Simulation summary

crystal; space group; functional; remark; result
Zn5Co3; Fmmm; r2SCAN; -; "shortest Zn–Zn distance 2.52 Å; shortest Co–Co distance 2.53 Å; shortest Co–Zn bond length 2.53 Å"
CrCdKCl6; P-31c; r2SCAN+U+rVV10; -; "electric field gradient Vzz at Cr -0.01 ×10²¹ V/m²; EFG asymmetry (Cr) 0.34; modulus of the chromium nuclear quadrupole coupling e²Qq/h 0.035 MHz; frequency of the uppermost Cr NQR line 0.018 MHz; electric field gradient Vzz at Cl 10.2 ×10²¹ V/m²; EFG asymmetry (Cl) 0.99"
YK3As2O6; P-3m1; r2SCAN; -; volume 17.3 Å³/atom
Au2Pt3Ba8; C2/m; r2SCAN; -; "mean Bader charge on barium atoms 1.05 e; mean Bader charge on platinum atoms -1.75 e; mean Bader charge on gold atoms -1.59 e"
C2H6AlCl3Se; Pbcm; r2SCAN+rVV10; -; "number of electrons in occupied 3p states per Al atom 1.5; number of electrons in occupied 2p states per C atom 3.4; mean energy of the filled carbon 2p states measured from the valence band edge -3.93 eV; number of electrons in occupied 1s states per H atom 0.7; mean energy of the filled hydrogen 1s states measured from the valence band edge -5.45 eV; number of electrons in occupied 4p states per Se atom 3.9"
Sb3O4F; Cc; r2SCAN+rVV10; -; "theoretical lowest direct bandgap 3.08 eV; theoretical E_gap with SO coupling 2.81 eV"
BiU; R-3m; r2SCAN+rVV10; metallic, and in good metals electrons carry most of the heat; "PBEsol Wiedemann-Franz electronic thermal conductivity κel at room temperature 22 W/m-K; bulk-to-shear modulus ratio 1.92; speed of longitudinal sound waves 2.95 km s⁻¹; shear wave velocity 1.63 km s⁻¹; average sound velocity 1.82 km s⁻¹; characteristic Debye temperature Θ 169 K; theoretical minimum κL 0.34 W/m-K"
MnAg2LaCl8; P-1; r2SCAN+U+rVV10; -; "electron effective mass mn* (density of states) 5.7 mₑ; effective density of states at the conduction band edge at room temperature 3.4e+20 cm⁻³; separation between the lowest conduction band and the next one of the same spin 2.95 eV; ΔE from CBM to opposite-spin CBM 2.50 eV; hole effective mass mh* 3.3 mₑ; hole density-of-states effective mass 2.8 mₑ"
Ni4TiZr2P4; Pm; HSE06; -; theoretical bandgap 0.00 eV
CH3Cl3Te; P21/c; HSE06; -; theoretical bandgap 3.98 eV
EuK2GeSe5; P21/c; r2SCAN+rVV10; -; magnetic moment per atom 0.78 μB per atom
MnTlCsCl4; P21/m; r2SCAN+U+rVV10; -; Weiss temperature -4.2 K
GaNi2Sc3; P4/mmm; r2SCAN; -; "shortest Sc–Ni bond length 2.71 Å; shortest Sc–Ga bond length 2.89 Å"
Ga5Ni3Hf2; Cmc21; r2SCAN; -; DOS at EF 0.35 per eV per atom
Zr2CrNiIr2Al2; P-4m2; r2SCAN; -; "ρλ product along the least favorable axis 344 ×10⁻¹⁶ Ω m²; spin polarisation of the current 99 %"
Mn4MoV3; Pmmm; r2SCAN; -; "Drude plasma energy ħΩ_p 4.27 eV; root-mean-square Fermi velocity 3.56 ×10⁵ m/s; ρ·λ 10.7 ×10⁻¹⁶ Ω m²; ωp,min 3.92 eV; Drude plasma energy (maximum over directions) 4.47 eV; product of bulk resistivity and mean free path (ρ0λ) along the optimal axis 9.73 ×10⁻¹⁶ Ω m²"